Simulation summary

SrMnSb2 (P4/nmm), -0.75% isotropic strain within the (001) plane by PET-OMat-S (machine-learned potential) → volume per atom 27.1 A^3/atom
Ba4Zn2PNAs2 (Pm), -0.5% isotropic strain within the (001) plane by r2SCAN meta-GGA → volume per atom 28.7 A^3/atom